Formula & Space group & Case & Method & Result \\
\hline
In2Ga2AlP5 & Cm & - & PBE0@PBE & calculated widest band gap in the vicinity of the Fermi level 2.422 eV; calculated energy gap between occupied and unoccupied states 2.422 eV \\
MoSeTe & #164 & sulfur-on-selenium substitution, 1 in 8 & PBE+D3(BJ) & lattice parameter along the a axis 3.377 Å; lattice constant c 13.20 Å; ⟨d⟩ from the doped site to its 3 NNs 2.415 Å; ΔV$_{atom}$/V$_{atom}$ -0.691 % \\
(100) SiGeO$_4$ surface & #4 & 13.0 Å film & DFT (r2SCAN) & specific surface energy 1.53 J/m^2 \\
BiSb3S3Te3 & - & sheet & revPBE+D3(BJ) & calculated widest band gap in the vicinity of the Fermi level 0.839 eV; calculated energy gap between occupied and unoccupied states 0.839 eV \\